First-principles data

[PBEsol] Y6In5Ga (C2/m), neutral Y vacancy (next to 2 Ga, 6 In and 6 Y), 36-atom cell, from the pure elements: defect formation energy = 1.69 eV